DFT results

| Compound | Case | Method | Remark | Result |
|---|---|---|---|---|
| TiN(100) (clean surface) | bis(ethylbenzene)molybdenum adsorbed on a full inhibitor layer of trimethoxy(propyl)silane (bound by Si(nPr)(OMe)3 → SiC5H13O2* + CH3O*; 1.7 per nm²), 1.78 nm² periodic slab model | transition-state theory on r²SCAN+rVV10 | not checked against measurements; with estimated vibrations | log10 of the rate constant of molecular desorption in s⁻¹ (150 °C) 12.2 |
| W(110) (clean surface) | HfI4 adsorbed on a full inhibitor layer of ethanol (bound by EtOH → C2H5O* + ½ H2; 6.7 per nm²), less one molecule per cell,, 1.48 nm² periodic slab model | transition-state theory on optB88-vdW//r²SCAN+rVV10 | not checked against measurements; the reference layer relaxed to a lower form; with estimated vibrations | log10 of the rate constant of molecular desorption in s⁻¹ (150 °C) 11.5; log10 of the rate constant of molecular desorption in s⁻¹ (250 °C) 12.7 |
| amorphous Al2O3 with 7.2 OH per nm² | MoF6 adsorbed on a full inhibitor layer of butylphosphonic acid (bound by BuPO3H2 + OH* → PC4H10O3* + H2O; 5.4 per nm²), 1.11 nm² cell | transition-state theory on r²SCAN+rVV10 | not checked against measurements; one patch of a glass that a learned potential made; the reference layer relaxed to a lower form; the slab has a lower form; with estimated vibrations | log10 of the rate constant of molecular desorption in s⁻¹ (250 °C) 12.9 |
| methylated amorphous SiO2 (a model of SiOCH), with 2.8 Si-CH3 and 1.4 OH per nm² | TaCl5 adsorbed on a full inhibitor layer of (dimethylamino)trimethylsilane (bound by SiMe3(NMe2) + H* → SiC3H9* + C2H7N; 0.7 per nm²), 1.45 nm² cell | transition-state theory on ωB97M-V//r²SCAN+rVV10 | not checked against measurements; one patch of a glass that a learned potential made; the slab may have a lower form; with estimated vibrations | log10 of the rate constant of molecular desorption in s⁻¹ (250 °C) 12.3 |
| model native oxide of Cu: Cu2O(100), bridging OH coverage 5.6 per nm² | bis(ethylcyclopentadienyl)ruthenium adsorbed on a full inhibitor layer of ethanol (bound by EtOH + OH* → C2H5O* + H2O; 5.6 per nm²), 1.43 nm² periodic slab model | transition-state theory on r²SCAN+rVV10 | not checked against measurements; with estimated vibrations | log10 of the rate constant of molecular desorption in s⁻¹ (150 °C) 12.9 |
| bare Cu(111) | methoxo(methyl)bis(methylcyclopentadienyl)hafnium adsorbed on a full inhibitor layer of butanethiol (bound by BuSH → C4H9S* + ½ H2; 6.1 per nm²), less one molecule per cell,, 1.48 nm² cell | transition-state theory on optB88-vdW//r²SCAN+rVV10 | not checked against measurements; with estimated vibrations | log10 of the rate constant of molecular desorption in s⁻¹ (150 °C) 8.8; log10 of the rate constant of molecular desorption in s⁻¹ (250 °C) 10.7; log10 of the rate constant of molecular desorption in s⁻¹ (350 °C) 12.0 |
| Si(100)-(2×1) with two H per dimer, one on each dimer atom | aniline adsorbed, 1.18 nm² periodic slab model | transition-state theory on optB88-vdW//r²SCAN+rVV10 | not checked against measurements | log10 of the rate constant of molecular desorption in s⁻¹ (150 °C) 11.4; log10 of the rate constant of molecular desorption in s⁻¹ (250 °C) 12.4; log10 of the rate constant of molecular desorption in s⁻¹ (350 °C) 12.9 |
| bare Ru(0001) | bis(2,4-dimethylpentadienyl)ruthenium adsorbed on a full inhibitor layer of acetylacetone (enol) (bound by Hacac → C5H7O2* + ½ H2; 2.5 per nm²), 1.57 nm² cell | transition-state theory on rev-vdW-DF2//r²SCAN+rVV10 | not checked against measurements; with estimated vibrations | log10 of the rate constant of molecular desorption in s⁻¹ (150 °C) 11.6 |